Bi1 Fe2 La1 O6 (space group #146) | GGA-PBE (remark: doubtful) | hole effective mass m$_{h}$* harmonically averaged over directions 2.838 m_e
cristobalite-like BPO$_{4}$, +1% uniaxial strain along [100], other dimensions held | r²SCAN (remark: doubtful) | hole effective mass m$_{h}$* harmonically averaged over directions 3.681 m_e
Ga1 In3 S2 Se2 (space group #156) | LDA (remark: doubtful: the gap is so narrow that the bands may be inverted) | hole effective mass m$_{h}$* harmonically averaged over directions 0.113 m_e
LuScTa2O8 (space group Cm), -1% uniaxial strain along [100] | PW91 (remark: doubtful) | hole effective mass m$_{h}$* harmonically averaged over directions 8.328 m_e
O5 Re1 Sc2 (space group #85), on the lattice of Y2ReO5 | GGA-PBE | hole effective mass m$_{h}$* harmonically averaged over directions 2.300 m_e
Br1 Cu1, sheet | LDA (VWN) (remark: doubtful) | hole effective mass m$_{h}$* harmonically averaged over directions 1.396 m_e
WMoO4 (space group P-6m2) | r2SCAN+rVV10 | hole effective mass m$_{h}$* harmonically averaged over directions 0.494 m_e
Hf1 O8 Ti2 Zr1 (space group #12), +1% biaxial strain in the (100) plane | LAK | hole effective mass m$_{h}$* harmonically averaged over directions 1.988 m_e
Bi1 Cl1 Cu1 Sb1 (space group #160), at 1 GPa | SCAN (remark: doubtful) | hole effective mass m$_{h}$* harmonically averaged over directions 0.162 m_e
Mg1 O2 Zn1 (space group #166), +1.2% uniaxial strain along [0001] | PBE+D3 | hole effective mass m$_{h}$* harmonically averaged over directions 1.091 m_e | ΔE vs. the undeformed cell 1.031 meV atom⁻¹ | uniaxial stress σ (positive in tension) 2.850 GPa
Cd1 Mg2 O5 Zn2 (space group #160), +2.25% biaxial strain in the (10-10) plane | GGA-PBE | hole effective mass m$_{h}$* harmonically averaged over directions 0.568 m_e | ΔE vs. the undeformed cell 6.835 meV atom⁻¹ | avg. in-plane stress (+ = tension) 3.825 GPa
demicheleite-(Br) (BiSBr) | PBE+D3(BJ) | hole effective mass m$_{h}$* harmonically averaged over directions 0.906 m_e
Lu2 O7 Si2 (space group #227) | MS2 | hole effective mass m$_{h}$* harmonically averaged over directions 1.330 m_e
In2GaAlS6 (space group P-6m2), at 1 GPa | GGA-PBE | hole effective mass m$_{h}$* harmonically averaged over directions 0.836 m_e
Cd3SSe2 (space group Cm), -1.5% uniaxial strain along [001], other dimensions held | r²SCAN | hole effective mass m$_{h}$* harmonically averaged over directions 0.338 m_e | ΔE vs. the undeformed cell 2.030 meV atom⁻¹ | uniaxial stress σ (positive in tension) -1.295 GPa
Al3 Ga2 N6 Y1 (space group #156) | r²SCAN | hole effective mass m$_{h}$* harmonically averaged over directions 0.858 m_e